{"formula": "interstitial O hopping along the (113) twin boundary in C54-type TiSi2", "case": "with a the shortest axis and c the longest", "xc": "DFT-PBEsol", "remark": "not checked against measurements", "migration barrier (along [1-10]) [eV]": 1.72, "migration barrier (in the plane, perpendicular to [1-10]) [eV]": 1.72, "migration barrier in the easiest direction minus the bulk's [eV]": 1.36, "migration barrier in the easiest direction minus the bulk's, plus the segregation energy [eV]": -0.69}